Computed values

When Ta self-diffusion along the Σ7 (321)[-111] symmetric tilt grain boundary in bcc Ta is calculated with DFT (r2SCAN) (remark: this method missed its lab check), the formation energy of the Ta vacancy is 1.50 eV.